Computed values

clean Ru(0001), C atom (in C12H10Mo; bonded to H, 2 C and Mo; one of 7 alike) of reacted Mo(C6H6)2 (split into C12H10Mo (on Ru) and 2 × H (on Ru)), adsorbed at an areal density of 0.99/nm²
functional: PBEsol ΔSCF on r2SCAN+rVV10 geometries
remark: not checked against measurements; other products may be lower
core-level C 1s binding-energy shift (relative to C bonded to H, 2 C and Mo in gaseous Mo(C6H6)2, after adding the adsorbate-free surface's work function): -0.13 eV

(101) face of alpha-cristobalite SiO2 with 2.4 O-bound trimethylsilyl groups and 2.4 OH groups per square nanometre, C atom (in a molecule with no bond to the surface; bonded to H, N and C; one of 2 alike) of intact adsorbed pyridine, adsorbed at an areal density of 0.61/nm²
functional: PBEsol ΔSCF on r2SCAN+rVV10 geometries
remark: not checked against measurements; one of several forms of this termination
core-level C 1s binding-energy shift (relative to C bonded to H, N and C in gaseous pyridine): -0.48 eV

Mo(110), with half a layer of O in threefold hollows (2×1), C atom (bonded to 2 H and 2 C; one of 2 alike) of intact adsorbed BuOH, coverage 0.89 per nm²
functional: r2SCAN ΔSCF on r2SCAN+rVV10 geometries
remark: not checked against measurements; the hole is probably overscreened in this small cell
core-level C 1s binding-energy shift (relative to C bonded to 2 H and 2 C in gaseous BuOH, 1.52 and 1.52 Å from its heavy neighbours, after adding the adsorbate-free surface's work function): -0.19 eV
final-state (screening) part of the C 1s shift (relative to C bonded to 2 H and 2 C in gaseous BuOH, 1.52 and 1.52 Å from its heavy neighbours, after adding the adsorbate-free surface's work function): -1.45 eV

alpha-Al2O3, C_{Al}–Va_{Al} center, charge -2, atom: C with 3 O at 1.29 Å, part of the defect
functional: PBEsol ΔSCF on r2SCAN geometries
remark: such values missed their lab check; less sure, as charge may have moved towards the hole
C 1s binding energy minus that of carbon substituting for aluminum in charge state +1: -0.93 eV

amorphous HfO2 bearing 6.7 OH groups per square nanometer, C atom (bonded to 2 H, C and Ga; one of 3 alike) of intact adsorbed GaEt3, adsorbed at an areal density of 0.84/nm²
functional: PBEsol ΔSCF on r2SCAN+rVV10 geometries
remark: not checked against measurements; one small patch, and a learned potential made the glass
core-level C 1s binding-energy shift (relative to C bonded to 2 H, C and Ga in gaseous GaEt3): -2.05 eV